Simulation summary

## CuMoTiZr in F-43m, No. 216
LDA results
density of electronic states g(E) within roughly 0.2 eV on either side of the Fermi level: 0.760 states/eV per atom
mean Fermi speed: 3.668 10⁵ m/s

## Co2Ni2GeSi in P4mm, on the lattice of Pd2Ni2GeSi
LAK results
density of electronic states g(E) within roughly 0.2 eV on either side of the Fermi level: 0.319 states/eV per atom
spin polarization P close to the Fermi level: -17.48 %
largest single-site spin moment (m_max): 1.433 μ_B

## Pd₃Zn in Pmmm, No. 47, on the lattice of Rh3Zn
HISS results
remark: doubtful: the average over energy may be far from the value at the Fermi level itself, and can even change the other way
density of electronic states g(E) within roughly 0.2 eV on either side of the Fermi level: 0.359 states/eV per atom

## ordered W₀.₅Mo₀.₅O₂ in Cmmm, No. 65, -1.5% uniaxial strain along [001]
TPSS results
density of electronic states g(E) within roughly 0.2 eV on either side of the Fermi level: 0.269 states/eV per atom

## Co₂PdSn₄ in R-3m, No. 166, +2.25% biaxial strain in the (0001) plane
HSE06 results
density of electronic states g(E) within roughly 0.2 eV on either side of the Fermi level: 0.443 states/eV per atom
ΔE vs. the undeformed cell: 11.25 meV atom⁻¹
mean in-plane stress σ_∥ (positive = tensile): 4.063 GPa

## CuGaV₂ in Pmmm, No. 47
r²SCAN results
density of electronic states g(E) within roughly 0.2 eV on either side of the Fermi level: 0.826 states/eV per atom
mean Fermi speed: 3.139 10⁵ m/s
Drude ħω_p (rms average over x, y and z): 4.790 eV
bulk resistivity × MFP, directional mean: 8.664 10⁻¹⁶ Ω m²

## CGe₂Si₂Sn in Imm2, No. 44
PBEsol results
density of electronic states g(E) within roughly 0.2 eV on either side of the Fermi level: 0.239 states/eV per atom

## AsZr₂ in I4/mmm, No. 139, -2% uniaxial strain along [001]
LDA results
density of electronic states g(E) within roughly 0.2 eV on either side of the Fermi level: 0.621 states/eV per atom

## AgAuZn₈ in P2/m, No. 10
HSE06 results
density of electronic states g(E) within roughly 0.2 eV on either side of the Fermi level: 0.233 states/eV per atom

## InPd₄Sr in F-43m, No. 216
HISS+SOC results
density of electronic states g(E) within roughly 0.2 eV on either side of the Fermi level: 0.320 states/eV per atom

## AsLaRu₂Si in I4mm, No. 107, at 2 GPa
LDA results
density of electronic states g(E) within roughly 0.2 eV on either side of the Fermi level: 0.442 states/eV per atom

## AsNbPW in Imm2, No. 44
LDA (VWN) results
density of electronic states g(E) within roughly 0.2 eV on either side of the Fermi level: 0.434 states/eV per atom
mean Fermi speed: 4.520 10⁵ m/s

## AlB₄Mo in Immm, No. 71
HSE06 results
density of electronic states g(E) within roughly 0.2 eV on either side of the Fermi level: 0.204 states/eV per atom

## Hf2C in P-31m, on the lattice of Nb2C
r²SCAN+SOC results
density of electronic states g(E) within roughly 0.2 eV on either side of the Fermi level: 0.795 states/eV per atom

## NbOs₃ in Pm-3m, No. 221
WC results
density of electronic states g(E) within roughly 0.2 eV on either side of the Fermi level: 1.060 states/eV per atom
mean Fermi speed: 4.896 10⁵ m/s

## Si7C in P-4m2, -0.5% biaxial strain in the (001) plane
PBEsol results
density of electronic states g(E) within roughly 0.2 eV on either side of the Fermi level: 0.061 states/eV per atom
ΔE vs. the undeformed cell: 0.541 meV atom⁻¹
mean in-plane stress σ_∥ (positive = tensile): -0.967 GPa

## BaAuZn2 in R-3m
HSE06 results
density of electronic states g(E) within roughly 0.2 eV on either side of the Fermi level: 0.504 states/eV per atom
mean Fermi speed: 6.261 10⁵ m/s

## InZn₃Zr₂ in Pmm2, No. 25
HSE12s results
density of electronic states g(E) within roughly 0.2 eV on either side of the Fermi level: 0.398 states/eV per atom

## MgMn₂Sc₃ in P4/mmm, No. 123
PBEsol results
density of electronic states g(E) within roughly 0.2 eV on either side of the Fermi level: 1.237 states/eV per atom
spin polarization P close to the Fermi level: -62.43 %
G_VRH: 35.73 GPa
polycrystalline Young's modulus (Hill): 91.52 GPa
single-crystal elastic constant C11: 121.4 GPa
single-crystal elastic constant C12: 44.91 GPa

## Cr3Si-type HgTi₃
r²SCAN results
density of electronic states g(E) within roughly 0.2 eV on either side of the Fermi level: 0.791 states/eV per atom

## CHf₄Mg₂N in P-3m1, No. 164, on the lattice of Mg2Ti4CN
r²SCAN results
density of electronic states g(E) within roughly 0.2 eV on either side of the Fermi level: 0.612 states/eV per atom

## CaCo₂SbSi in I4mm, No. 107, -2.4% biaxial strain in the (001) plane
LDA results
density of electronic states g(E) within roughly 0.2 eV on either side of the Fermi level: 0.504 states/eV per atom

## LaNi2As2 in I4/mmm, +0.75% biaxial strain in the (001) plane
SCAN results
density of electronic states g(E) within roughly 0.2 eV on either side of the Fermi level: 0.457 states/eV per atom

## MnAgZnIn in P4mm, -1.5% uniaxial strain along [110]
LDA results
density of electronic states g(E) within roughly 0.2 eV on either side of the Fermi level: 0.508 states/eV per atom
mean Fermi speed: 4.611 10⁵ m/s
largest single-site spin moment (m_max): 3.545 μ_B

## Si₂TaZr in P2₁/m, No. 11
HSE06 results
density of electronic states g(E) within roughly 0.2 eV on either side of the Fermi level: 0.364 states/eV per atom

## GeP₂Pb in I-42d, No. 122
MS0 results
density of electronic states g(E) within roughly 0.2 eV on either side of the Fermi level: 0.021 states/eV per atom

## HgSnSr in P6₃mc, No. 186, +2% uniaxial strain along [0001]
r²SCAN results
density of electronic states g(E) within roughly 0.2 eV on either side of the Fermi level: 0.152 states/eV per atom
ΔE vs. the undeformed cell: 0.459 meV atom⁻¹
uniaxial stress (tension positive): 0.244 GPa

## W4Nb3Mo in Cm
HSE06 results
density of electronic states g(E) within roughly 0.2 eV on either side of the Fermi level: 0.420 states/eV per atom

## C₂SSiV₄ in P-6m2, No. 187
r²SCAN results
density of electronic states g(E) within roughly 0.2 eV on either side of the Fermi level: 0.565 states/eV per atom

## GeSbV in I4mm, No. 107
HSEsol results
density of electronic states g(E) within roughly 0.2 eV on either side of the Fermi level: 0.182 states/eV per atom
mean Fermi speed: 3.413 10⁵ m/s

## AuZn3 in P63/mmc
r²SCAN results
density of electronic states g(E) within roughly 0.2 eV on either side of the Fermi level: 0.210 states/eV per atom

## Co₂La₂PbSi in P4mm, No. 99
PBEsol+SOC results
density of electronic states g(E) within roughly 0.2 eV on either side of the Fermi level: 0.928 states/eV per atom
largest single-site spin moment (m_max): 0.873 μ_B
magnitude of the largest atomic orbital magnetic moment: 0.065 μ_B